Computed values

| crystal | space group | case | method | result |
|---|---|---|---|---|
| NbNiSn | F-43m, no. 216 | at 4.5 GPa | HSE12s | density of states within about 0.2 eV of the Fermi level 0.700 states/eV per atom; mean Fermi velocity 3.696 10⁵ m/s |
| TiPtZnIn | F-43m, no. 216 | - | SCAN | density of states within about 0.2 eV of the Fermi level 0.497 states/eV per atom; mean Fermi velocity 3.887 10⁵ m/s |
| TaMoN2 | Pmm2, no. 25 | - | PBEsol | density of states within about 0.2 eV of the Fermi level 0.376 states/eV per atom; mean Fermi velocity 4.578 10⁵ m/s; shear modulus (Hill average) 203.8 GPa; Young's modulus (Hill average) 515.7 GPa; Drude plasma energy (mean over directions) 4.796 eV; resistivity times mean free path, ρλ (mean over directions) 11.13 10⁻¹⁶ Ω m² |
| TiW2RuN2 | Imm2, no. 44 | - | PBEsol | density of states within about 0.2 eV of the Fermi level 0.448 states/eV per atom; shear modulus (Hill average) 124.8 GPa; Young's modulus (Hill average) 328.9 GPa; Drude plasma energy (mean over directions) 2.877 eV; resistivity times mean free path, ρλ (mean over directions) 18.63 10⁻¹⁶ Ω m²; Poisson's ratio (Hill average) 0.318 |
| HfTiGe2Si2 | C2 | - | HSE06 | density of states within about 0.2 eV of the Fermi level 0.290 states/eV per atom |
| Nb2Ti2C3 | R3m, no. 160 | - | r2SCAN | density of states within about 0.2 eV of the Fermi level 0.435 states/eV per atom |
| Hf4RhCu | P4/mmm, no. 123 | on the lattice of Hf4RhAu | PBEsol | density of states within about 0.2 eV of the Fermi level 0.602 states/eV per atom; Drude plasma energy (mean over directions) 3.675 eV; Drude plasma energy (in the basal plane) 4.075 eV; Drude plasma energy (along c) 2.701 eV; resistivity times mean free path, ρλ (mean over directions) 15.77 10⁻¹⁶ Ω m²; resistivity times mean free path, ρλ (in the basal plane) 12.75 10⁻¹⁶ Ω m² |
| orthorhombic Cu2GeSe3 | Imm2 | - | vdW-DF2 | density of states within about 0.2 eV of the Fermi level 0.265 states/eV per atom |
| Pt2Al | I4/mmm, no. 139 | - | HSE06 | density of states within about 0.2 eV of the Fermi level 0.292 states/eV per atom; mean Fermi velocity 9.976 10⁵ m/s |
| bismuth oxytelluride | I4/mmm, no. 139 | -1.6% biaxial strain in the (110) plane | LDA (VWN) | density of states within about 0.2 eV of the Fermi level 0.060 states/eV per atom |
| Lu3RhNi2 | P4/mmm, no. 123 | - | PBEsol | density of states within about 0.2 eV of the Fermi level 0.572 states/eV per atom; shear modulus (Hill average) 46.54 GPa; Young's modulus (Hill average) 123.1 GPa; elastic constant C11 171.9 GPa; elastic constant C12 82.95 GPa; elastic constant C13 90.45 GPa |
| CSi2 | I41/amd, no. 141 | - | SOGGA11 | density of states within about 0.2 eV of the Fermi level 0.255 states/eV per atom |
| antiperovskite Co3ZnC | - | - | HSEsol | density of states within about 0.2 eV of the Fermi level 0.603 states/eV per atom; spin polarisation near the Fermi level -39.96 %; largest spin moment on one atom 1.215 μB |
| CaZnN | P42/mmc, no. 131 | - | r2SCAN | density of states within about 0.2 eV of the Fermi level 0.390 states/eV per atom; Drude plasma energy (mean over directions) 5.193 eV; Drude plasma energy (in the basal plane) 6.038 eV; Drude plasma energy (along c) 2.824 eV; resistivity times mean free path, ρλ (mean over directions) 12.37 10⁻¹⁶ Ω m²; resistivity times mean free path, ρλ (in the basal plane) 9.104 10⁻¹⁶ Ω m² |
| anti-CdI2-type dititanium monoxide | - | +2% uniaxial strain along [1-100] | HISS | density of states within about 0.2 eV of the Fermi level 0.232 states/eV per atom; mean Fermi velocity 5.385 10⁵ m/s; energy relative to the unstrained cell 4.774 meV/atom; uniaxial stress, positive in tension 6.481 GPa |
| Hf2ZnCu | P4/mmm, no. 123 | - | r2SCAN | density of states within about 0.2 eV of the Fermi level 1.047 states/eV per atom; mean Fermi velocity 2.331 10⁵ m/s; Drude plasma energy (mean over directions) 3.782 eV; Drude plasma energy (in the basal plane) 3.884 eV; Drude plasma energy (along c) 3.568 eV; resistivity times mean free path, ρλ (mean over directions) 10.69 10⁻¹⁶ Ω m² |
| MgLaYAl | F-43m, no. 216 | - | HISS | density of states within about 0.2 eV of the Fermi level 0.448 states/eV per atom; mean Fermi velocity 4.300 10⁵ m/s; shear modulus (Hill average) 38.62 GPa; Young's modulus (Hill average) 92.74 GPa; elastic constant C11 78.62 GPa; elastic constant C12 38.11 GPa |
| Hf2GaC | R-3m, no. 166 | -0.75% uniaxial strain along [11-20] | HSE06 | density of states within about 0.2 eV of the Fermi level 0.230 states/eV per atom; mean Fermi velocity 6.625 10⁵ m/s; energy relative to the unstrained cell 0.733 meV/atom; uniaxial stress, positive in tension -1.942 GPa |
| Rh3Sb | P63/mmc, no. 194 | - | WC | density of states within about 0.2 eV of the Fermi level 0.772 states/eV per atom |
| ScNbV2P2 | I4mm, no. 107 | - | AM05 | density of states within about 0.2 eV of the Fermi level 0.626 states/eV per atom |
| HfZr2TaN4 | P3m1 | - | WC | density of states within about 0.2 eV of the Fermi level 0.351 states/eV per atom |
| Au2Cu2SnBi | I4mm, no. 107 | - | PBEsol+D3(BJ) | density of states within about 0.2 eV of the Fermi level 0.318 states/eV per atom |
| Ba2SbBr | P4/mmm, no. 123 | - | r²SCAN+rVV10 | density of states within about 0.2 eV of the Fermi level 0.060 states/eV per atom |
| W2Cr3Si | Amm2, no. 38 | - | optB88-vdW | density of states within about 0.2 eV of the Fermi level 0.701 states/eV per atom |
| GeSi5C2 | Amm2 | - | PBEsol | density of states within about 0.2 eV of the Fermi level 0.148 states/eV per atom |
| Ru3As2 | P-3m1, no. 164 | on the lattice of Ru3P2 | PBEsol | density of states within about 0.2 eV of the Fermi level 0.526 states/eV per atom |
| YFe2GeSi | I4mm, no. 107 | +1.5% biaxial strain in the (001) plane, other dimensions held | PBEsol | density of states within about 0.2 eV of the Fermi level 0.955 states/eV per atom; largest spin moment on one atom 0.000 μB; energy relative to the unstrained cell 6.451 meV/atom; mean in-plane stress, positive in tension 4.588 GPa |
| Ti3STe5 | P3m1, no. 156 | - | r²SCAN+rVV10 | density of states within about 0.2 eV of the Fermi level 0.416 states/eV per atom; shear modulus (Hill average) 20.24 GPa; Young's modulus (Hill average) 49.79 GPa; elastic constant C11 90.80 GPa; elastic constant C12 22.63 GPa; elastic constant C13 12.55 GPa |
| TiSnTe4 | P3m1, no. 156 | on the lattice of ZrSnTe4 | vdW-DF3-opt1 | density of states within about 0.2 eV of the Fermi level 0.609 states/eV per atom |
| NbSi2C3 | I-4m2, no. 119 | - | r2SCAN | density of states within about 0.2 eV of the Fermi level 0.483 states/eV per atom; Drude plasma energy (mean over directions) 3.261 eV; Drude plasma energy (in the basal plane) 3.703 eV; Drude plasma energy (along c) 2.117 eV; resistivity times mean free path, ρλ (mean over directions) 15.64 10⁻¹⁶ Ω m²; resistivity times mean free path, ρλ (in the basal plane) 12.37 10⁻¹⁶ Ω m² |
| MnGaSi | I4/mmm | +1% biaxial strain in the (001) plane | PBEsol | density of states within about 0.2 eV of the Fermi level 0.638 states/eV per atom; energy relative to the unstrained cell 2.308 meV/atom; mean in-plane stress, positive in tension 2.906 GPa |
| ScAu4 | I4/m, no. 87 | - | LDA (VWN) | density of states within about 0.2 eV of the Fermi level 0.287 states/eV per atom |